formula	space group	system	theory	volume [Å³ per atom]
CoCu	C2/m	-0.8% uniaxial strain along [100]	PET-OMat-S (machine-learned potential)	11.3